Formula  System  Method  Remark  Bader net atomic charge of the reacting W at the saddle point [e]  Bader net atomic charge of the reacting C at the saddle point [e]  Bader net atomic charge of the reacting H at the saddle point [e]
bare W(110) surface  reaction Mo(C6H6)2 → C12H11Mo* + H* (by C-H scission) at a full inhibitor layer of acetic acid (bound by AcOH → C2H3O2* + ½ H2; 7.4 per nm²), less one molecule per cell,, 1.48 nm² periodic slab model  r2SCAN+rVV10  a spectator ligand has slipped on or left its metal  0.21  -0.25  -0.26